Simulation summary

Within r2SCAN+U+rVV10, triclinic Br$_8$Cd$_2$KMn in P$\bar{1}$ is found to have a net moment of 0.3 μB/atom. Within DFT (r2SCAN), monoclinic Co$_3$NiTi$_6$ in P2$_1$/m is found to have a net moment of 0.0 μB/atom. cubic Fe$_4$PdPt in F$\bar{4}$3m was studied in DFT (r2SCAN), where its net moment equals 2.0 μB/atom. Within DFT (r2SCAN), hexagonal In$_4$Sc$_5$ in P6$_3$/mcm is found to have a net moment of 0.1 μB/atom.